According to HISS, FeCoZn (space group I4mm, No. 107) (remark: doubtful: the cells may be in different spin or electronic states, so their differences needn't come from the stated change) has a total magnetic moment per atom of 1.60 Bohr magnetons per atom.

At the r2SCAN meta-GGA level, In<sub>3</sub>Ga<sub>2</sub>Al<sub>2</sub>As<sub>7</sub> (space group P1, No. 1) shows a lattice parameter a of 4.135 Å, a cell length b of 9.273 Å and a c of 10.15 Å.

At the rev-vdW-DF2 level, Ca substituting for Sr (9-fold site) in Sr3Cu2O7 (space group I4/mmm) (1 in 12) (remark: doubtful: it includes the strain energy of another functional's geometry) shows a substitutional energy of 0.09 eV.

According to WC, the (110) surface of Zr8N3O2 (space group C2/m) (16.5 Å film) (remark: doubtful: it includes the strain energy of another functional's geometry) has a surface energy per unit area of 2.09 J m-2.

At the r2SCAN+D3(BJ)+SOC level, a neutral silicon monovacancy (V<sub>Si</sub>) in Lu<sub>5</sub>Si<sub>3</sub> (space group P6<sub>3</sub>/mcm, No. 193) (32-atom supercell, Lu-rich conditions) (remark: doubtful: it includes the strain energy of another functional's geometry) shows an E<sub>form</sub> of 1.34 eV.

According to r2SCAN meta-GGA, a substitutional chlorine impurity at the tellurium site (Cl<sub>Te</sub>) (site 3 of 3) in HfPt<sub>2</sub>Se<sub>3</sub>Te<sub>3</sub> (space group Cm, No. 8) (substitution level 1/12) has a calculated gap between the highest occupied and lowest unoccupied levels of 0.000 eV.

At the GGA-PBEsol level, RbLiCrO<sub>4</sub> (space group P31c, No. 159) shows a calculated width of the largest electronic gap close to E<sub>F</sub> of 2.969 eV and a calculated gap between the highest occupied and lowest unoccupied levels of 2.969 eV.

According to r2SCAN meta-GGA, a (100)-oriented film of Ta<sub>2</sub>WTiC<sub>4</sub> (about 9 Å thick, with vanadium in place of the outermost titanium) has a density of states N(E) averaged over approximately E<sub>F</sub> ± 0.2 eV of 0.414 states/eV per atom.